Calculated properties

Gd2O3 in Ia-3 was studied in GGA-PBEsol, where its highest polar longitudinal frequency equals 568 cm-1.
tetragonal silicon diselenide (SiSe2) in I4/mcm was studied in r²SCAN and r²SCAN+rVV10, where its highest polar longitudinal frequency equals 468 cm-1.
orthorhombic AgMgCo2F8 in Amm2 was studied in r²SCAN+U and HSE06, where its highest polar longitudinal frequency equals 567 cm-1.
Within r²SCAN and HSE06, monoclinic Sr2Cu(PO4)2 in C2/m is found to have a highest polar longitudinal frequency of 1170 cm-1.
Cu2CdSiS4 in I-42m was studied in r²SCAN, where its highest polar longitudinal frequency equals 532 cm-1.
Within r²SCAN, fluorite-type radium fluoride is found to have a highest polar longitudinal frequency of 313 cm-1.
Within r²SCAN, rhombohedral BaSc2O(BO3)2 in R32 is found to have a highest polar longitudinal frequency of 1357 cm-1.
tetragonal Nb2FeNiSn2 in I-42d was studied in r²SCAN, where its highest polar longitudinal frequency equals 323 cm-1.
cubic ZrFeIrAl in F-43m was studied in r²SCAN, where its highest polar longitudinal frequency equals 311 cm-1.
Within r²SCAN, Ca5MgS6 in C2/m is found to have a highest polar longitudinal frequency of 362 cm-1.
tetragonal K2Li(NH2)3 in P4_2/m was studied in r²SCAN, where its highest polar longitudinal frequency equals 3456 cm-1.
Within r²SCAN, monoclinic potassium hydroxide (KOH) in P2_1/c is found to have a highest polar longitudinal frequency of 3596 cm-1.
Within r²SCAN, cubic strontium aluminum niobate (Sr2AlNbO6) in Fm-3m is found to have a highest polar longitudinal frequency of 782 cm-1.
αII-vanadium oxyphosphate was studied in r²SCAN and r²SCAN+rVV10, where its highest polar longitudinal frequency equals 1221 cm-1.
tetragonal Mg4MnSe5 in I-4 was studied in r²SCAN+rVV10 and HSE06, where its highest polar longitudinal frequency equals 337 cm-1.
tetragonal dysprosium oxytelluride (Dy2O2Te) in I4/mmm was studied in r²SCAN, where its highest polar longitudinal frequency equals 559 cm-1.